Relaxed structures from a DFT study of a free-standing (10-11) film of 6 cation layers cut from hexagonal (P-3m1) La2O3; indexed on a 3.9 × 3.9 × 6.1 Å cell, 2×1 cell, with 3 HF taken up on each face per 55 Å² cell

They can include metastable forms, forms that only their symmetry keeps from distorting, and reference structures, such as a clean host or a free molecule. Many lattices were held, and may come from another functional. Learned potentials proposed many of the starting structures, and made any amorphous part.

A film (6 F, 6 H, 24 La and 36 O atoms), relaxed in r2SCAN+rVV10:
72
Lattice="7.8549 0 0 1.9637 6.9654 0 0 0 34.1" pbc="T T F"
H 1.668 3.99 6.981
F 5.864 6.104 6.977
F 7.803 0.159 7.107
O 1.766 4.376 7.858
La 3.76 6.112 8.247
La 7.865 6.299 8.338
H 1.956 2.385 8.65
H 8.417 3.85 9.099
O 1.925 1.589 9.213
O 5.851 1.244 9.578
O 5.675 6.309 9.689
O 2.086 6.355 9.8
O 7.863 4.043 9.893
F 3.919 3.946 9.967
La 3.904 1.458 10.74
La 7.782 1.503 10.791
La 5.891 4.726 11.393
La 1.963 4.728 11.461
O 1.969 2.356 12.522
O 5.892 2.359 12.519
O 5.897 6.899 12.525
O 1.954 6.913 12.583
O 3.947 4.8 12.722
O 7.844 4.792 12.723
La 3.936 6.904 13.867
La 7.841 6.895 13.875
La 3.935 3.058 14.288
La 7.852 3.053 14.302
O 3.928 5.182 15.506
O 7.855 5.178 15.518
O 3.929 0.627 15.564
O 7.856 0.64 15.596
O 1.968 3.058 15.598
O 5.889 3.058 15.605
La 1.969 5.204 16.804
La 5.886 5.206 16.805
La 1.958 1.4 17.294
La 5.896 1.398 17.296
O 1.959 3.545 18.5
O 5.892 3.546 18.498
O 3.925 5.963 18.504
O 7.853 5.977 18.536
O 3.926 1.425 18.583
O 7.854 1.422 18.594
La 3.928 3.55 19.799
La 7.849 3.544 19.812
La 1.955 6.664 20.231
La 5.905 6.672 20.224
O 3.938 1.81 21.376
O 7.836 1.801 21.377
O 3.937 6.654 21.517
O 1.958 4.244 21.574
O 5.889 4.243 21.586
O 7.849 6.668 21.574
La 1.964 1.873 22.639
La 5.891 1.876 22.707
La 4.002 5.098 23.309
La 7.877 5.143 23.36
F 7.862 2.655 24.132
O 3.919 2.558 24.207
O 1.842 0.246 24.3
O 6.108 0.292 24.411
O 5.931 5.358 24.525
O 2.003 5.012 24.886
H 3.365 2.751 25.001
H 1.972 4.216 25.448
La 3.918 0.303 25.763
La 0.168 0.488 25.853
O 2.161 2.227 26.24
F 3.979 6.444 26.995
F 5.919 0.498 27.123
H 2.257 2.617 27.116

A film (6 F, 6 H, 24 La and 36 O atoms), relaxed in r2SCAN+rVV10:
72
Lattice="7.8549 0 0 1.9637 6.9654 0 0 0 35.2" pbc="T T F"
H 5.929 6.04 7.012
O 5.882 6.092 7.971
F 7.812 0.098 8.171
F 1.819 4.444 8.995
La 3.771 6.071 9.318
La 7.893 6.262 9.418
H 1.981 2.308 9.636
H 8.425 3.781 10.186
O 1.926 1.572 10.265
O 5.862 1.223 10.651
O 5.698 6.276 10.731
O 2.112 6.364 10.908
F 3.921 3.925 11.025
O 7.874 4.022 10.956
La 3.912 1.433 11.788
La 7.791 1.487 11.873
La 1.973 4.715 12.533
La 5.895 4.704 12.457
O 1.979 2.337 13.589
O 5.895 2.345 13.589
O 5.902 6.878 13.577
O 1.958 6.897 13.671
O 3.957 4.786 13.786
O 7.846 4.772 13.785
La 3.947 6.892 14.933
La 7.841 6.879 14.94
La 3.941 3.044 15.353
La 7.857 3.036 15.371
O 3.935 0.612 16.623
O 3.934 5.17 16.569
O 7.86 5.163 16.582
O 7.86 0.631 16.673
O 1.975 3.045 16.664
O 5.894 3.047 16.671
La 1.976 5.193 17.868
La 5.891 5.196 17.869
La 1.962 1.39 18.362
La 5.905 1.388 18.363
O 3.933 1.417 19.647
O 1.965 3.537 19.566
O 5.899 3.539 19.562
O 3.931 5.955 19.568
O 7.861 5.97 19.601
O 7.86 1.417 19.664
La 3.936 3.545 20.861
La 7.855 3.542 20.877
La 1.963 6.66 21.299
La 5.913 6.668 21.291
O 3.947 1.807 22.441
O 7.844 1.8 22.444
O 1.966 4.245 22.642
O 5.895 4.242 22.648
O 3.945 6.654 22.583
O 7.857 6.666 22.641
La 1.973 1.875 23.703
La 5.9 1.876 23.772
La 4.012 5.1 24.375
La 7.889 5.144 24.427
F 7.872 2.657 25.199
O 3.929 2.56 25.271
O 1.853 0.249 25.365
O 6.118 0.294 25.476
O 5.942 5.36 25.589
O 2.014 5.015 25.953
H 3.373 2.753 26.065
H 1.984 4.219 26.515
La 3.928 0.307 26.827
La 0.178 0.493 26.917
O 2.174 2.232 27.304
F 3.991 6.449 28.059
F 5.93 0.503 28.188
H 2.271 2.62 28.18

A film (6 F, 6 H, 24 La and 36 O atoms), relaxed in r2SCAN+rVV10:
72
Lattice="7.8549 0 0 1.9637 6.9654 0 0 0 36.2" pbc="T T F"
H 5.924 6.039 6.996
O 5.877 6.093 7.955
F 7.807 0.104 8.147
F 1.814 4.452 8.968
La 3.765 6.078 9.298
La 7.889 6.268 9.398
H 1.975 2.312 9.615
O 1.92 1.577 10.245
H 8.418 3.785 10.166
O 5.857 1.228 10.635
O 5.691 6.282 10.715
O 7.87 4.028 10.936
O 2.106 6.369 10.889
F 3.914 3.93 11.008
La 3.906 1.439 11.77
La 7.786 1.493 11.856
La 5.889 4.71 12.439
La 1.968 4.721 12.515
O 1.973 2.343 13.571
O 5.892 2.35 13.573
O 5.897 6.885 13.56
O 1.953 6.902 13.653
O 3.952 4.791 13.767
O 7.841 4.778 13.767
La 3.941 6.896 14.917
La 7.835 6.883 14.924
La 3.935 3.047 15.334
La 7.851 3.041 15.354
O 3.928 5.171 16.55
O 3.928 0.615 16.608
O 1.969 3.048 16.647
O 7.854 5.168 16.566
O 7.855 0.633 16.657
O 5.888 3.049 16.654
La 1.972 5.196 17.851
La 5.883 5.199 17.853
La 1.956 1.394 18.347
La 5.899 1.391 18.346
O 5.894 3.54 19.545
O 3.927 5.955 19.542
O 3.928 1.423 19.633
O 7.854 1.419 19.649
O 1.959 3.541 19.551
O 7.854 5.974 19.592
La 3.931 3.549 20.845
La 7.847 3.543 20.864
La 1.95 6.66 21.283
La 5.911 6.672 21.275
O 3.942 1.813 22.432
O 7.832 1.8 22.432
O 3.939 6.653 22.546
O 1.955 4.249 22.628
O 5.892 4.241 22.627
O 7.85 6.672 22.639
La 1.96 1.869 23.685
La 5.894 1.881 23.76
La 3.998 5.098 24.343
La 7.878 5.152 24.429
F 7.868 2.66 25.191
O 1.822 0.221 25.31
O 3.914 2.562 25.263
O 6.092 0.309 25.485
O 5.926 5.362 25.565
H 3.365 2.806 26.033
O 2.008 5.013 25.954
H 1.952 4.278 26.584
La 3.895 0.322 26.801
La 0.164 0.512 26.901
F 2.114 2.138 27.231
F 3.976 6.487 28.053
O 5.906 0.493 28.245
H 5.859 0.546 29.204
